At the harmonic transition-state theory on RPBE//rev-vdW-DF2 level, the reaction N2H4* → 2 NH2* on Mo/N-terminated β-Mo2N(001) shows a 200 °C forward rate constant, log10(k/s⁻¹) of 11.6, a 300 °C forward rate constant, log10(k/s⁻¹) of 11.9, a 400 °C forward rate constant, log10(k/s⁻¹) of 12.2, a log10 of the reverse rate constant in s⁻¹ at 300 °C, per site at unit coverages of -7.8 and a log10 of the reactive uptake coefficient per gas-surface collision at T = 300 °C of 0.0.
According to ωB97X-D3(BJ), gaseous BiF5⁺ (doublet, cation of: bismuth pentafluoride) has a ZPE of 0.231 eV, a lowest harmonic frequency of 26 cm^-1 and a highest harmonic frequency of 690 cm^-1.
According to HSE, Zn on Al's site in alpha-Al2O3 [R-3c] (charge 0, spin 1/2, about C1 symmetry, nucleus: Zn with 6 O at 1.92 to 2.12 Å, part of the defect, 2.08 Å from the atom with the most spin) (remark: the isotropic part lacks core polarization) has a ⁶⁷Zn A-tensor principal value closest to zero of -28.3 MHz, an intermediate-magnitude principal value of the ⁶⁷Zn hyperfine tensor of -73.7 MHz and a ⁶⁷Zn principal hyperfine coupling constant (largest in magnitude) of -87.8 MHz.
According to r2SCAN+rVV10 on rescaled rev-vdW-DF2 geometries, substitutional F at a site 2.2 Å below the Ir(111) surface (remark: the same calculation in rev-vdW-DF2 missed its lab check on pure metals) has an E_sub (F from HF(g) − ½H2(g), Ir to Ir(s)) of 4.09 eV and a segregation energy E_seg with respect to the same type of site at a depth of 4.4 Å (negative if this site is favoured) of -0.54 eV.